Calculated properties

crystal, functional, remark, thermodynamic energy threshold E_thr at 0 K [eV]
gas-phase ion-pair formation e⁻ + CoCp(CO)2 → Co(CO)2⁺ + Cp⁻ + e⁻, CCSD(T)//ωB97X-D3(BJ), not checked against measurements; some of this molecule's thresholds have a large triples correction, 9.50
gas-phase dissociative ionization e⁻ + Zn(NEt2) → Zn + NEt2⁺ (rearranged) + 2 e⁻, r2SCAN-D4//ωB97X-D3(BJ), not checked against measurements, 5.77
the gas-phase dissociative ionization e⁻ + MgCl(NEt2) → Mg(NEt2)⁺ (rearranged) + Cl + 2 e⁻, PBE0-D3(BJ)//ωB97X-D3(BJ), not checked against measurements, 11.42
gas-phase dissociative ionization e⁻ + IrCp(C2H4)(CO) → IrCp(CO)⁺ + C2H4 + 2 e⁻, PBE0-D3(BJ)//ωB97X-D3(BJ), not checked against measurements, 9.65
the gas-phase dissociative ionization e⁻ + Ir(C5Me5)(CO)2 → Ir(C5Me5)(CO)⁺ + CO + 2 e⁻, PBE0-D3(BJ)//ωB97X-D3(BJ), not checked against measurements, 9.14
gas-phase DEA reaction RuF3 + e⁻ → RuF2 + F⁻, PBE0-D3(BJ)//ωB97X-D3(BJ), not checked against measurements, -0.05
ion-pair dissociation of gaseous Ta(SH) into Ta⁺ and SH⁻ by electron impact, r2SCAN-D4//ωB97X-D3(BJ), not checked against measurements; a ground state's spin is unsure; an atom's spin-orbit lowering may be too small, 8.66
the gas-phase ion-pair formation e⁻ + SnHBr → SnBr⁺ + H⁻ + e⁻, B2GP-PLYP-D3(BJ)//ωB97X-D3(BJ), not checked against measurements, 8.94
gas-phase ion-pair formation e⁻ + AlMe2Et → AlMe2⁺ + C2H5⁻ + e⁻, B2GP-PLYP-D3(BJ)//ωB97X-D3(BJ), not checked against measurements, 9.64
the gas-phase dissociative ionization e⁻ + SiHEt2 → SiEt2 + H⁺ + 2 e⁻, r2SCAN-D4//ωB97X-D3(BJ), not checked against measurements, 16.64
gas-phase DEA reaction PCl2(NCO) + e⁻ → PCl(NCO) + Cl⁻, B2GP-PLYP-D3(BJ)//ωB97X-D3(BJ), not checked against measurements, -0.31
dissociative attachment of a free electron to an isolated TeF molecule to form Te⁻ and F, B2GP-PLYP-D3(BJ)//ωB97X-D3(BJ), not checked against measurements, 1.60
the gas-phase ion-pair formation e⁻ + BiF → Bi⁺ + F⁻ + e⁻, r2SCAN-D4//ωB97X-D3(BJ), not checked against measurements; an atom's spin-orbit lowering may be too small, 8.18
electron-induced loss of a singly charged chlorine cation from gas-phase ZrCl3(NCO) leaving neutral ZrCl2(NCO) and 2 free electrons, PBE0-D3(BJ)//ωB97X-D3(BJ), not checked against measurements, 17.89
reaction ZrClBr(g) + e⁻ → ZrBr⁻(g) + Cl(g), ωB97M-V//ωB97X-D3(BJ), not checked against measurements, 4.17
the gas-phase dissociative ionization e⁻ + Mn(O2CH)2 → Mn(O2CH) + O2CH⁺ (rearranged) + 2 e⁻, B2GP-PLYP-D3(BJ)//ωB97X-D3(BJ), not checked against measurements, 12.42